DFT results

compound; case; theory; remark; result
the reaction (EtCp)* + O* → cyclo[C(CH2CH2)CHCHCHCH]* + OH* on Ru(10-11); -; harmonic transition-state theory on r²SCAN+rVV10//rev-vdW-DF2; the same calculation in rev-vdW-DF2 missed its lab check on barriers; "log10 of the forward rate constant in s⁻¹ (200 °C, per site at unit coverages) -2.6; log10 of the forward rate constant in s⁻¹ (300 °C, per site at unit coverages) 0.1; log10 of the forward rate constant in s⁻¹ (400 °C, per site at unit coverages) 2.0; log10 of the backward rate constant in s⁻¹ (300 °C, per site at unit coverages) 2.0"
elementary step Si3H8(ads) + I(ads) → SiH3SiH2SiH2(ads) + HI(ads) on tetragonal MoSi2(112) with Si termination; -; harmonic transition-state theory on r²SCAN+rVV10//rev-vdW-DF2; the same calculation in rev-vdW-DF2 missed its lab check on barriers; "log10 of the forward rate constant in s⁻¹ (200 °C, per site at unit coverages) 0.6; log10 of the forward rate constant in s⁻¹ (300 °C, per site at unit coverages) 2.6; log10 of the forward rate constant in s⁻¹ (400 °C, per site at unit coverages) 4.1; log10 of the backward rate constant in s⁻¹ (300 °C, per site at unit coverages) 8.2"
*CH2C(O)CHCCH → *CH2CCHCCH + *O on the Al/Ir-terminated IrAl(110) facet; -; harmonic transition-state theory on RPBE//rev-vdW-DF2; -; "log10 of the forward rate constant in s⁻¹ (200 °C) -1.8; log10 of the forward rate constant in s⁻¹ (300 °C) 0.8; log10 of the forward rate constant in s⁻¹ (400 °C) 2.7; log10 of the backward rate constant in s⁻¹ (300 °C, per site at unit coverages) 4.2"
dissociation of adsorbed Si3H8 into SiH3SiHSiH3* and H* on Si-terminated NiSi2(111); -; harmonic transition-state theory on r²SCAN+rVV10//rev-vdW-DF2; the same calculation in rev-vdW-DF2 missed its lab check on barriers; "log10 of the forward rate constant in s⁻¹ (200 °C) 7.7; log10 of the forward rate constant in s⁻¹ (300 °C) 8.5; log10 of the forward rate constant in s⁻¹ (400 °C) 9.1; log10 of the backward rate constant in s⁻¹ (300 °C, per site at unit coverages) 0.1; log10 of the reaction probability per collision from the gas (300 °C) -3.9"
CH3CH2CH* dissociation to CH3CH2C* + H* on the (110) face of the γ phase of TiAl, Al-terminated; -; harmonic transition-state theory on r²SCAN+rVV10//rev-vdW-DF2; "the same calculation in rev-vdW-DF2 missed its lab check on barriers; the slab's lower magnetic state isn't used"; "log10 of the forward rate constant in s⁻¹ (200 °C) 9.7; log10 of the forward rate constant in s⁻¹ (300 °C) 10.4; log10 of the forward rate constant in s⁻¹ (400 °C) 10.8; log10 of the backward rate constant in s⁻¹ (300 °C, per site at unit coverages) 5.5"
elementary step *Al(N(CH3)2)Cl2 → *Al(N(CH3)2)Cl + *Cl on RhAl(110) (Al/Rh-terminated); -; harmonic transition-state theory on RPBE//rev-vdW-DF2; -; "log10 of the forward rate constant in s⁻¹ (200 °C) 11.4; log10 of the forward rate constant in s⁻¹ (300 °C) 11.6; log10 of the forward rate constant in s⁻¹ (400 °C) 11.8; log10 of the backward rate constant in s⁻¹ (300 °C, per site at unit coverages) 9.7; log10 of the reaction probability per collision from the gas (300 °C) 0.0"
reaction Al(Me-amd)(CH3)* → Al(Me-amd)* + CH3* on Al-terminated θ-CuAl2(001); Me-amd: N,N'-dimethylacetamidinate; harmonic transition-state theory on rev-vdW-DF2; "this method missed its lab check on barriers; the barrier may be too low, as DFT didn't follow the whole path"; "log10 of the forward rate constant in s⁻¹ (200 °C) 2.6; log10 of the forward rate constant in s⁻¹ (300 °C) 4.9; log10 of the forward rate constant in s⁻¹ (400 °C) 6.6; log10 of the backward rate constant in s⁻¹ (300 °C, per site at unit coverages) 7.6"
the reaction SiH2I* → SiH2* + I* on Ni-terminated δ-Ni2Si(100) (axes b < a < c); -; harmonic transition-state theory on rev-vdW-DF2; "this method missed its lab check on barriers; a pose with a barely broken bond is lower"; "log10 of the forward rate constant in s⁻¹ (200 °C) 8.7; log10 of the forward rate constant in s⁻¹ (300 °C) 9.5; log10 of the forward rate constant in s⁻¹ (400 °C) 10.0"
surface reaction CH3CH2CH2CH2_ads → CH3CH2CH2CH_ads + H_ads on single-crystal Mo(110); -; harmonic transition-state theory on optB88-vdW//rev-vdW-DF2; the same calculation in rev-vdW-DF2 missed its lab check on barriers; "log10 of the forward rate constant in s⁻¹ (200 °C) 7.9; log10 of the forward rate constant in s⁻¹ (300 °C) 8.8; log10 of the forward rate constant in s⁻¹ (400 °C) 9.5; log10 of the backward rate constant in s⁻¹ (300 °C, per site at unit coverages) 4.6"
the reaction TiCl2* + H* → TiCl* + HCl* on Si-terminated C49-TiSi2(021) (axes a < c < b); -; harmonic transition-state theory on RPBE//rev-vdW-DF2; only an estimate, as no saddle converged; "log10 of the forward rate constant in s⁻¹ (200 °C, per site at unit coverages) 3.4; log10 of the forward rate constant in s⁻¹ (300 °C, per site at unit coverages) 5.4; log10 of the forward rate constant in s⁻¹ (400 °C, per site at unit coverages) 6.8; log10 of the backward rate constant in s⁻¹ (300 °C, per site at unit coverages) 12.3"
reaction Ir(EtCp)(chd)* → Ir(cyclo[CH2CHCHCHCHCH])(EtCp)* + H* on Ir(111); chd: 1,3-cyclohexadiene; harmonic transition-state theory on rev-vdW-DF2; this method missed its lab check on barriers; "log10 of the forward rate constant in s⁻¹ (200 °C) 8.6; log10 of the forward rate constant in s⁻¹ (300 °C) 9.6; log10 of the forward rate constant in s⁻¹ (400 °C) 10.2; log10 of the backward rate constant in s⁻¹ (300 °C, per site at unit coverages) -13.9; log10 of the reaction probability per collision from the gas (300 °C) 0.0"
decomposition PF* → F* + P* on the Si-terminated RhSi(011) slab (MnP prototype, axes b < a < c); -; harmonic transition-state theory on r²SCAN+rVV10//rev-vdW-DF2; the same calculation in rev-vdW-DF2 missed its lab check on barriers; "log10 of the forward rate constant in s⁻¹ (200 °C) 7.5; log10 of the forward rate constant in s⁻¹ (300 °C) 8.4; log10 of the forward rate constant in s⁻¹ (400 °C) 9.0; log10 of the backward rate constant in s⁻¹ (300 °C, per site at unit coverages) -4.2"
TaNCl3(ads) → TaNCl2(ads) + Cl(ads) on ε-TaN(10-11) (N termination); -; harmonic transition-state theory on r²SCAN+rVV10//rev-vdW-DF2; the same calculation in rev-vdW-DF2 missed its lab check on barriers; "log10 of the forward rate constant in s⁻¹ (200 °C) 12.3; log10 of the forward rate constant in s⁻¹ (300 °C) 12.3; log10 of the forward rate constant in s⁻¹ (400 °C) 12.3; log10 of the backward rate constant in s⁻¹ (300 °C, per site at unit coverages) 5.3"
the reaction AlH2Cl* → AlH2* + Cl* on Al-terminated Al3Ta(110); -; harmonic transition-state theory on optB88-vdW//rev-vdW-DF2; the same calculation in rev-vdW-DF2 missed its lab check on barriers; "log10 of the forward rate constant in s⁻¹ (200 °C) 7.3; log10 of the forward rate constant in s⁻¹ (300 °C) 8.3; log10 of the forward rate constant in s⁻¹ (400 °C) 9.0; log10 of the backward rate constant in s⁻¹ (300 °C, per site at unit coverages) 12.4; log10 of the reaction probability per collision from the gas (300 °C) 0.0"
surface reaction CH3NCH2O_ads → CH3NCH2_ads + O_ads on single-crystal Cu(111); -; harmonic transition-state theory on rev-vdW-DF2; this method missed its lab check on barriers; "log10 of the forward rate constant in s⁻¹ (200 °C) 7.2; log10 of the forward rate constant in s⁻¹ (300 °C) 8.3; log10 of the forward rate constant in s⁻¹ (400 °C) 9.1; log10 of the backward rate constant in s⁻¹ (300 °C, per site at unit coverages) 8.7"
the reaction CHOH* → CH* + OH* on Al/Ni-terminated NiAl(110); -; harmonic transition-state theory on rev-vdW-DF2; this method missed its lab check on barriers; "log10 of the forward rate constant in s⁻¹ (200 °C) 11.1; log10 of the forward rate constant in s⁻¹ (300 °C) 11.5; log10 of the forward rate constant in s⁻¹ (400 °C) 11.8; log10 of the backward rate constant in s⁻¹ (300 °C, per site at unit coverages) -0.3"
the reaction Co(iPr-dad)* → Co(CH3CH(CH3)NCHCHNC(CH3)CH3)* + H* on Al/Co-terminated CoAl(110); iPr-dad: 1,4-diisopropyl-1,4-diazabutadiene; harmonic transition-state theory on rev-vdW-DF2; this method missed its lab check on barriers; "log10 of the forward rate constant in s⁻¹ (200 °C) 12.5; log10 of the forward rate constant in s⁻¹ (300 °C) 12.6; log10 of the forward rate constant in s⁻¹ (400 °C) 12.6; log10 of the backward rate constant in s⁻¹ (300 °C, per site at unit coverages) 8.0"
the reaction Rh(cyclo[C(CHCH3)CHCHCHCH])* → Rh* + cyclo[C(CHCH3)CHCHCHCH]* on Rh(211); -; harmonic transition-state theory on r²SCAN+rVV10//rev-vdW-DF2; "the same calculation in rev-vdW-DF2 missed its lab check on barriers; close to its periodic image, so may depend on the cell's size; the slab's lower magnetic state isn't used"; "log10 of the forward rate constant in s⁻¹ (200 °C) 8.1; log10 of the forward rate constant in s⁻¹ (300 °C) 8.9; log10 of the forward rate constant in s⁻¹ (400 °C) 9.5; log10 of the backward rate constant in s⁻¹ (300 °C, per site at unit coverages) 9.6"
reaction Pt(MeCp)(CH3)3* + O* → Pt(MeCp)(CH2)(CH3)2* + OH* on Pt(111); -; harmonic transition-state theory on r²SCAN+rVV10//rev-vdW-DF2; the same calculation in rev-vdW-DF2 missed its lab check on barriers; "log10 of the forward rate constant in s⁻¹ (200 °C, per site at unit coverages) -3.3; log10 of the forward rate constant in s⁻¹ (300 °C, per site at unit coverages) -0.5; log10 of the forward rate constant in s⁻¹ (400 °C, per site at unit coverages) 1.5; log10 of the backward rate constant in s⁻¹ (300 °C, per site at unit coverages) -13.5"
reaction Ti(NH2)CpCl2* → Ti(NH2)CpCl* + Cl* on N/Ti-terminated TiN(100); -; harmonic transition-state theory on rev-vdW-DF2; this method missed its lab check on barriers; "log10 of the forward rate constant in s⁻¹ (200 °C) 11.1; log10 of the forward rate constant in s⁻¹ (300 °C) 11.4; log10 of the forward rate constant in s⁻¹ (400 °C) 11.6; log10 of the backward rate constant in s⁻¹ (300 °C, per site at unit coverages) 8.7"
the reaction CHOH* → CH* + OH* on Si-terminated Mo5Si3(110); -; harmonic transition-state theory on optB88-vdW//rev-vdW-DF2; the same calculation in rev-vdW-DF2 missed its lab check on barriers; "log10 of the forward rate constant in s⁻¹ (200 °C) 13.0; log10 of the forward rate constant in s⁻¹ (300 °C) 13.0; log10 of the forward rate constant in s⁻¹ (400 °C) 13.1; log10 of the backward rate constant in s⁻¹ (300 °C, per site at unit coverages) -0.6"
conversion of adsorbed Al(C2H5)2 and adsorbed TiBr4 into adsorbed Al(C2H5)2Br and adsorbed TiBr3 on Al-terminated Al3Ti(110); -; harmonic transition-state theory on RPBE//rev-vdW-DF2; "the program warned about an electronic state; a reactant or product has no intact minimum"; "log10 of the forward rate constant in s⁻¹ (200 °C, per site at unit coverages) 7.0; log10 of the forward rate constant in s⁻¹ (300 °C, per site at unit coverages) 7.9; log10 of the forward rate constant in s⁻¹ (400 °C, per site at unit coverages) 8.5"
the reaction Mo(NH2)F2* → Mo(NH)F2* + H* on Mo/N-terminated β-Mo2N(001); -; harmonic transition-state theory on RPBE//rev-vdW-DF2; -; "log10 of the forward rate constant in s⁻¹ (200 °C) 2.7; log10 of the forward rate constant in s⁻¹ (300 °C) 4.6; log10 of the forward rate constant in s⁻¹ (400 °C) 5.9; log10 of the backward rate constant in s⁻¹ (300 °C, per site at unit coverages) 1.9"
surface reaction (CH3)3CNH_ads → (CH3)3CN_ads + H_ads on single-crystal W(110); -; harmonic transition-state theory on r²SCAN+rVV10//rev-vdW-DF2; the same calculation in rev-vdW-DF2 missed its lab check on barriers; "log10 of the forward rate constant in s⁻¹ (200 °C) 12.0; log10 of the forward rate constant in s⁻¹ (300 °C) 12.2; log10 of the forward rate constant in s⁻¹ (400 °C) 12.4; log10 of the backward rate constant in s⁻¹ (300 °C, per site at unit coverages) -1.3"